Simulation summary

PBEsol+U gives Zn2CdMgS4 [R3m, #160] a CBM effective mass of 0.18 m_e. OFR2 predicts that RuOsP4 [P2/m, #10] has a CBM effective mass of 0.81 m_e. GGA-PBEsol gives B4NP3 [P3m1, #156] (remark: doubtful) a CBM effective mass of 0.38 m_e. rVV10 predicts that HgGaBr4 [P-1] has a CBM effective mass of 0.92 m_e.